Simulation summary

## clean ruthenium (0001) surface, tris(dimethylamino)silane adsorbed on a full inhibitor layer of (dimethylamino)trimethylsilane (bound by SiMe3(NMe2) → SiC5H14N* + ½ H2; 1.9 per nm²), at a gas pressure of 10 Pa, in a 1.57 nm² simulation cell
transition-state theory on r2SCAN+rVV10 results
remark: not checked against measurements; with estimated vibrations
log10 of the equilibrium fractional coverage by the intact molecule, ignoring reactions (250 °C): -9.6

## clean tungsten (110) surface, tris(cyclopentadienyl)lanthanum adsorbed, at a gas pressure of 10 Pa, in a 1.13 nm² simulation cell
transition-state theory on optB88-vdW//r2SCAN+rVV10 results
remark: not checked against measurements; crowded by its periodic images; the adsorbed molecule has a nearly broken bond
log10 of the equilibrium fractional coverage by the intact molecule, ignoring reactions (250 °C): 0.0

## dried amorphous SiO2, with strained, exposed Si and 1.4 free OH per nm², RuO4 adsorbed, 1.45 nm² cell, gas at 10 Pa
transition-state theory on r2SCAN+rVV10 results
remark: not checked against measurements; one patch of a glass that a learned potential made; the slab has a lower form
log10 of the equilibrium fractional coverage by the intact molecule, ignoring reactions (250 °C): -5.0

## amorphous Si3N4 with 4.3 NH2 and 4.3 NH per nm², carrying the product of N-H* + MoF6 → N-MoF5* + HF, H2 adsorbed, 1.16 nm² cell, gas at 10 Pa
transition-state theory on rev-vdW-DF2//r2SCAN+rVV10 results
remark: not checked against measurements; one patch of a glass that a learned potential made; the precursor's own reaction is doubtful; the slab has a lower form
log10 of the equilibrium fractional coverage by the intact molecule, ignoring reactions (250 °C): -7.4

## pristine TiN(100), MoF6 adsorbed on a full inhibitor layer of acetylacetone (enol) (bound by Hacac → C5H7O2* + ½ H2; 3.4 per nm²), less one molecule per cell,, at a gas pressure of 10 Pa, in a 1.78 nm² simulation cell
transition-state theory on optB88-vdW//r2SCAN+rVV10 results
remark: not checked against measurements; with estimated vibrations
log10 of the equilibrium fractional coverage by the intact molecule, ignoring reactions (400 °C): 0.0

## OH-terminated amorphous Al₂O₃ (7.2 OH nm⁻²), tetrakis(dimethylamido)hafnium adsorbed on a full inhibitor layer of (dimethylamino)trimethylsilane (bound by SiMe3(NMe2) + H* → SiC3H9* + C2H7N; 2.7 per nm²), less one molecule per cell,, at a gas pressure of 10 Pa, in a 1.11 nm² simulation cell
transition-state theory on ωB97M-V//r2SCAN+rVV10 results
remark: not checked against measurements; one patch of a glass that a learned potential made; the slab has a lower form; with estimated vibrations
log10 of the equilibrium fractional coverage by the intact molecule, ignoring reactions (250 °C): -4.8